We ran RPBE on r²SCAN+rVV10 geometries on a shorted capacitor of polar (Pca21) Hf0.5Zr0.5O2 (111) between Ru(0001) electrodes (8 cation planes thick, ordered alloy, hcp Ru strained to fit the film, abrupt single-domain model, polarization counted from cubic fluorite) (remark: the same calculation in HSE06 missed its lab check) and found that its φ_Bn at the interface where P points from the electrode into the film is 1.63 eV, its electron barrier height for polarization directed toward the interface is 1.83 eV, its Φ_p (P pointing away from the interface) is 2.50 eV and its φ_Bp at the interface where P points from the film into the electrode is 2.30 eV. We ran r²SCAN+rVV10 on a short-circuited Pt(111)/wurtzite Al₀.₆₇Sc₀.₃₃N(0001)/Pt(111) capacitor (8 cation planes thick, ordered alloy with zigzag chains of the rarer cation, fcc Pt strained to fit the film, single domain, with 1 N added for each outermost cation at its top interface, polarized away from the top interface) (remark: the same calculation in HSE06 missed its lab check; an interface reacted) and found that its φ_Bn at the interface where P points from the electrode into the film is 2.25 eV, its electron barrier height for polarization directed toward the interface is 2.12 eV, its Φ_p (P pointing away from the interface) is 1.02 eV and its φ_Bp at the interface where P points from the film into the electrode is 1.15 eV.